First-principles data

According to rev-vdW-DF2, Rh(cyclo[C(CHCH3)CHCHCHCH]) adsorbed on Rh(111) precovered with 3.0 I per nm² (1.01 nm² cell) has a shortest Rh-Rh bond length at the adsorbate/surface interface of 2.46 Å, a shortest C-Rh distance (adsorbate C, surface Rh) of 2.11 Å, a longest intra-adsorbate Rh-C bond length of 2.24 Å and a d_max(C-C) within the adsorbate of 1.51 Å.